e + AlOBr → O + AlBr+ + 2e (dissociative ionization, gas phase) / ωB97M-V//ωB97X-D3(BJ) (remark: not checked against measurements) / thermochemical threshold energy at 0 K 13.29 eV
the gas-phase dissociative ionization e⁻ + c-C4H3F5 → C4H2F5⁺ (SMILES FC1[CH]C(F)(F)C1(F)F) (rearranged) + H + 2 e⁻, parent molecule: 1,1,2,2,3-pentafluorocyclobutane / r²SCAN-D4//ωB97X-D3(BJ) / thermochemical threshold energy at 0 K 12.09 eV